DFT results

| Crystal | Case | Theory | Remark | out-of-plane polar cation–anion displacement δz in cation plane 8 [Å] |
|---|---|---|---|---|
| a shorted capacitor of polar (Pca21) Hf0.5Zr0.5O2 (001) between O-ended IrO2(100) electrodes | 8 cation planes thick, ordered alloy, rutile IrO2 strained to fit the film, abrupt single-domain model, polarization counted from cubic fluorite, with 1/2 O added for each outermost cation at its top interface, polarized toward the top interface, planes counted from the interface that the polarization points away from | r²SCAN+rVV10 | not checked against measurements; an electrode reconstructed | 0.39 |
| shorted Hf₀.₅Zr₀.₅O₂ FeCAP (Pca21 phase, (001) orientation) with RuAl(110) on both sides | 8 cation planes thick, ordered alloy, CsCl-type RuAl strained to fit the film, abrupt single-domain model, polarization counted from cubic fluorite, with 1/2 O added for each outermost cation at its top interface, polarized toward the top interface, planes counted from the interface that the polarization points away from | r²SCAN+rVV10 | not checked against measurements | 0.30 |